Computed values

PBEsol on HSE06 geometries gives Hf on the Al site (Hf_{Al}) in theta-aluminium oxide (charge 0, spin 1/2, on the Al site with 6 O at a mean 1.93 Å, about Cs symmetry, nucleus: O with 3 Al at 1.80 to 1.99 Å and 1 Hf at 2.25 Å, 2.25 Å from the atom with the most spin, mean of 2 alike) an a_iso(¹⁷O) of -19.3 MHz, an electron–nuclear dipolar coupling constant T for ¹⁷O (A∥ = A_iso + 2T) of -1.13 MHz, an e²qQ/h for ¹⁷O of 1.19 MHz and a Voronoi atomic spin population ρ of 0.019 electrons.
PBEsol on HSE06 geometries predicts that the Ge–Si complex (Ge_{La}–Si_{La}) in hexagonal lanthanum(III) oxide in No. 164 (charge -1, spin 1/2, about C1 symmetry, nucleus: O with 1 Ge at 1.91 Å and 3 La at 2.42 to 2.50 Å, 1.91 Å from the atom with the most spin) (remark: this charge is never the stable one) has an a_iso(¹⁷O) of -1.37 MHz, an electron–nuclear dipolar coupling constant T for ¹⁷O (A∥ = A_iso + 2T) of -7.17 MHz, an e²qQ/h for ¹⁷O of -2.83 MHz and a Voronoi atomic spin population ρ of 0.057 electrons.
HSE06 predicts that the Ge–O complex (Ge_{Zr}–Oᵢ) in monoclinic zirconium oxide (charge +1, spin 1/2, about C1 symmetry, nucleus: O with 3 Zr at 2.05 to 2.15 Å, 2.98 Å from the atom with the most spin) has an a_iso(¹⁷O) of -6.83 MHz, an electron–nuclear dipolar coupling constant T for ¹⁷O (A∥ = A_iso + 2T) of -5.74 MHz, an e²qQ/h for ¹⁷O of 2.06 MHz, a quadrupole asymmetry parameter of 0.21, a Voronoi atomic spin population ρ of 0.031 electrons and a PAW-sphere s spin population of the atom of 0.001 electrons.
DD-PBE0 on HSE06 geometries predicts that Y on Sn's site in rutile SnO2 in P42/mnm (charge +1, spin 1, about C2v symmetry, nucleus: O with 2 Sn at 2.04 Å and 1 Y at 2.18 Å, 3.01 Å from the atom with the most spin, mean of 2 alike) has an a_iso(¹⁷O) of -2.50 MHz, an electron–nuclear dipolar coupling constant T for ¹⁷O (A∥ = A_iso + 2T) of -1.93 MHz and a Voronoi atomic spin population ρ of 0.029 electrons.
DD-PBE0 on HSE06 geometries predicts that the O–Ti complex (O_{N}–Ti_{Al}) in wurtzite aluminum nitride (charge +1, spin 1/2, about Cs symmetry, nucleus: O with 3 Al at 1.90 to 1.93 Å and 1 Ti at 2.10 Å, part of the defect, 2.1 Å from the atom with the most spin) has an a_iso(¹⁷O) of -0.34 MHz, an electron–nuclear dipolar coupling constant T for ¹⁷O (A∥ = A_iso + 2T) of -3.39 MHz, an e²qQ/h for ¹⁷O of 1.30 MHz and a Voronoi atomic spin population ρ of 0.033 electrons.
DD-PBE0 on HSE06 geometries predicts that the N–Si complex (N_{O}–Si_{Y}) in cubic yttrium(III) oxide (charge -1, spin 1/2, on the Y site with 6 O at a mean 2.28 Å, about C1 symmetry, nucleus: O with 4 Y at 2.23 to 2.30 Å, 4.26 Å from the atom with the most spin) (remark: this charge is never the stable one) has an a_iso(¹⁷O) of -18.3 MHz, an electron–nuclear dipolar coupling constant T for ¹⁷O (A∥ = A_iso + 2T) of -3.67 MHz, an e²qQ/h for ¹⁷O of -1.07 MHz and a Voronoi atomic spin population ρ of 0.069 electrons.
PBEsol on HSE06 geometries gives the Sn–Y complex (Sn_{Hf}–Y_{Hf}) in monoclinic hafnium dioxide in No. 14 (charge +1, spin 1, about C1 symmetry, nucleus: O with 1 Sn at 2.01 Å, 1 Hf at 2.10 Å, 1 O at 2.25 Å and 1 Y at 2.38 Å, 3.02 Å from the atom with the most spin) an a_iso(¹⁷O) of -12.9 MHz, an electron–nuclear dipolar coupling constant T for ¹⁷O (A∥ = A_iso + 2T) of -24.3 MHz, an e²qQ/h for ¹⁷O of 5.48 MHz and a Voronoi atomic spin population ρ of 0.344 electrons.
r²SCAN on HSE06 geometries predicts that P on the O site (P_{O}) in bixbyite indium sesquioxide in No. 206 (charge +2, spin 1/2, about C1 symmetry, nucleus: O with 4 In at 2.13 to 2.25 Å, 2.95 Å from the atom with the most spin) (remark: this charge is never the stable one; in a test radical the isotropic part was over 25% off the all-electron value) has an a_iso(¹⁷O) of -15.0 MHz and an electron–nuclear dipolar coupling constant T for ¹⁷O (A∥ = A_iso + 2T) of -8.61 MHz.
DD-PBE0 on HSE06 geometries gives the Li–vacancy complex (Li_{Zn}–Vac_{Zn}) in wurtzite zinc(II) oxide in No. 186 (charge -1, spin 1, about C1 symmetry, nucleus: O with 2 Zn at 1.97 Å and 1 Li at 1.99 Å, with the most spin) an a_iso(¹⁷O) of -25.1 MHz, an electron–nuclear dipolar coupling constant T for ¹⁷O (A∥ = A_iso + 2T) of -65.8 MHz, an e²qQ/h for ¹⁷O of -14.5 MHz and a Voronoi atomic spin population ρ of 0.906 electrons.
HSE06 gives the N–Zr complex (N_{O}–Zr_{Si}) in α-quartz silicon dioxide (charge +2, spin 1/2, about C1 symmetry, nucleus: O with 1 Si at 1.63 Å and 1 Zr at 1.91 Å, 2.76 Å from the atom with the most spin) an a_iso(¹⁷O) of -4.87 MHz, an electron–nuclear dipolar coupling constant T for ¹⁷O (A∥ = A_iso + 2T) of -3.16 MHz, an e²qQ/h for ¹⁷O of -2.89 MHz, a quadrupole asymmetry parameter of 0.59, a Voronoi atomic spin population ρ of 0.020 electrons and a PAW-sphere s spin population of the atom of 0.001 electrons.
PBEsol on HSE06 geometries predicts that Mg on Si's site next to O on C's site in 4H-SiC in P63mc (4H polytype, charge +1, spin 1/2, on the hexagonal site of C and the quasi-cubic site of Si, about C1 symmetry, nucleus: O with 3 Si at 1.91 to 1.92 Å and 1 Mg at 2.09 Å, part of the defect, 3.49 Å from the atom with the most spin) has an a_iso(¹⁷O) of 0.75 MHz, an electron–nuclear dipolar coupling constant T for ¹⁷O (A∥ = A_iso + 2T) of -0.58 MHz, an e²qQ/h for ¹⁷O of 4.53 MHz and a Voronoi atomic spin population ρ of 0.003 electrons.
r²SCAN on HSE06 geometries predicts that Al on Ga's site next to Zn on Ga's site in beta-Ga2O3 in C2/m (charge +1, spin 1, on the Ga site with 4 O at a mean 1.84 Å and the Ga site with 6 O at a mean 2.00 Å, about C1 symmetry, nucleus: O with 3 Ga at 1.86 to 2.01 Å, 2.41 Å from the atom with the most spin) (remark: in a test radical the isotropic part was over 25% off the all-electron value) has an a_iso(¹⁷O) of -26.3 MHz and an electron–nuclear dipolar coupling constant T for ¹⁷O (A∥ = A_iso + 2T) of -19.2 MHz.
r²SCAN on HSE06 geometries gives the N–N complex (N_{O}–N_{O}) in periclase (magnesia) (charge +3, spin 1/2, about C2v symmetry, nucleus: O with 6 Mg at 2.09 to 2.12 Å, 2.83 Å from the atom with the most spin) (remark: in a test radical the isotropic part was over 25% off the all-electron value) an a_iso(¹⁷O) of 1.11 MHz and an electron–nuclear dipolar coupling constant T for ¹⁷O (A∥ = A_iso + 2T) of 0.07 MHz.
HSE06 gives F on O's site next to a vacancy of Ge in alpha-quartz GeO2 in P3121 (charge 0, spin 1/2, about C1 symmetry, nucleus: O with 2 Ge at 1.74 to 1.75 Å, 2.88 Å from the atom with the most spin) an a_iso(¹⁷O) of -9.66 MHz, an electron–nuclear dipolar coupling constant T for ¹⁷O (A∥ = A_iso + 2T) of -2.60 MHz, an e²qQ/h for ¹⁷O of -7.57 MHz, a quadrupole asymmetry parameter of 0.60, a Voronoi atomic spin population ρ of 0.014 electrons and a PAW-sphere s spin population of the atom of 0.001 electrons.
PBEsol on HSE06 geometries gives La on Zr's site next to Ta on Hf's site in HfZrO4 in Pc (polar orthorhombic phase, Hf and Zr in alternate (001) planes, charge +1, spin 1/2, about C1 symmetry, nucleus: O with 1 O at 2.07 Å, 2 Hf at 2.20 to 2.33 Å and 2 Zr at 2.22 to 2.27 Å, 2.07 Å from the atom with the most spin) (remark: a lower, rearranged state exists) an a_iso(¹⁷O) of -48.4 MHz, an electron–nuclear dipolar coupling constant T for ¹⁷O (A∥ = A_iso + 2T) of -56.5 MHz, an e²qQ/h for ¹⁷O of -5.26 MHz and a Voronoi atomic spin population ρ of 0.358 electrons.
PBEsol on HSE06 geometries predicts that the Li–W complex (Li_{Zn}–W_{In}) in IGZO in No. 10 (Ga and Zn ordered in rows, charge +1, spin 1/2, on the In site with 6 O at a mean 2.19 Å, about C1 symmetry, nucleus: O with 1 W at 2.04 Å, 1 Zn at 2.05 Å and 2 In at 2.19 to 2.24 Å, 2.04 Å from the atom with the most spin) (remark: sensitive to the k-mesh) has an a_iso(¹⁷O) of -11.9 MHz, an electron–nuclear dipolar coupling constant T for ¹⁷O (A∥ = A_iso + 2T) of -3.86 MHz, an e²qQ/h for ¹⁷O of -0.79 MHz and a Voronoi atomic spin population ρ of 0.041 electrons.
HSE06 gives Co on the Ti site (Co_{Ti}) in rutile (titania) (charge +1, spin 1, about C1 symmetry, nucleus: O with 3 Ti at 1.94 to 1.98 Å, 2.83 Å from the atom with the most spin) (remark: this charge is never the stable one) an a_iso(¹⁷O) of -1.89 MHz, an electron–nuclear dipolar coupling constant T for ¹⁷O (A∥ = A_iso + 2T) of -1.55 MHz, an e²qQ/h for ¹⁷O of 1.80 MHz, a quadrupole asymmetry parameter of 0.81, a Voronoi atomic spin population ρ of 0.016 electrons and a PAW-sphere s spin population of the atom of 0.001 electrons.